formula  symmetry  system  theory  remark  result
CsCo2Se2  I4/mmm  -  PBEsol+DMFT  -  maximum dynamically screened moment of a d shell in the paramagnetic state 1.717 Bohr magnetons; largest equal-time local magnetic moment of any d shell 1.964 Bohr magnetons
ordered SnS₁.₅Se₀.₅  P-1  2D sheet, 2 layers thick  rVV10  doubtful  hole conductivity effective mass (directional harmonic mean) 0.540 mₑ
Sc3CoCu2  Cmmm  -  HSE06 hybrid DFT  -  E_form -0.3 eV/atom
Nb₂Mn₃Pd  P6₃/mmc  Pd-site Pt, 1-in-6 replacement  r2SCAN meta-GGA  -  D(E) averaged from about 0.4 eV below to about 0.4 eV above E_F 0.890 states/eV per atom